At the HSE06 level, the P_Si–Cl_C center in 4H-silicon carbide (lowest-energy structure taken separately for each charge) (remark: its two charges lie on unlike sites or axes; a charge isn't stable at this strain; not checked against measurements) shows a Fermi level above E_V at which the stable charge state changes between +2 and +1, with +2% biaxial strain in the (001) plane of 2.327 eV.